Calculated properties

| crystal | symmetry | system | functional | remark | net spin moment [Bohr magnetons per atom] |
|---|---|---|---|---|---|
| VSn$_3$S$_3$Se$_5$ | #6 | 2D sheet, 1L | HSE06+D3(BJ) | - | 0.08 |
| FeTa$_2$S$_6$ | #12 | 2D sheet, 1L | r²SCAN+rVV10 | - | 0.28 |
| MnNi$_2$Zn | #225 | - | LDA | - | 1.04 |
| Nb2TiVS5O3 | Cm | - | optB86b-vdW+U | - | 0.17 |
| MnPtSe$_3$S | #6 | - | SCAN+rVV10 | doubtful: the cell isn't fully relaxed | 0.50 |
| V$_2$AgO$_6$ (110) | #2 | 9.9 Å thick film | HISS | - | 0.11 |
| USbS (100) | #129 | 4.0 Å thick film | LDA | - | 0.95 |
| MnNi$_2$Al$_3$ | - | (110)-oriented slab, roughly 8 Å in thickness, outermost Al sites occupied by Ga | r²SCAN | - | 0.49 |
| RuIrCo$_3$ (010) | #44 | 7.1 Å thick film | HSE06 | - | 1.75 |
| Fe$_2$Co$_3$Pt$_4$ (001) | #12 | 7.5 Å thick film | r²SCAN | - | 1.62 |
| MnNiSn | F-43m | (110) surface, 10.2 Å film | MS-B86bl | - | 1.35 |
| NdTlS2 | R-3m | - | TM | - | 0.75 |